Task: estimate the ωB97X-D3(BJ) result for the gas-phase silylation Zn(C2H5)2 + Si2Cl6 → Zn(SiCl3)(C2H5) + SiCl3CH2CH3.
Answer: length of the newly formed Zn–Si bond in the first product 2.36 angstrom, Mayer's bond order for the new zinc-silicon bond in the first-listed product 0.85, Hirshfeld charge of Zn in the first product 0.44 e, d(Si–C) of the new bond in the second product 1.84 angstrom, Mayer bond order (MBO) of the newly formed Si–C bond in the second product 1.13 and q$_{Hirshfeld}$(Si) in product 2 0.36 e